Simulation summary

Task: estimate the r²SCAN+U+rVV10 result for TiBr2F in Immm.
Answer: cell volume per atom 23.2 Å3/atom